{"compound": "Cd2PCl", "system": "freestanding sheet, +2.4% uniaxial strain in its plane, at right angles to a shortest lattice vector, other dimensions held", "method": "PBE+D3", "E(ε) − E(0) [meV per atom]": 3.324, "uniaxial stress (tension positive) [N/m]": 1.084}
{"compound": "CoB (cobalt monoboride)", "space_group": "Pnma", "system": "+2.4% uniaxial strain along [010]", "method": "PBE", "E(ε) − E(0) [meV per atom]": 4.300, "uniaxial stress σ (positive in tension) [GPa]": 7.815}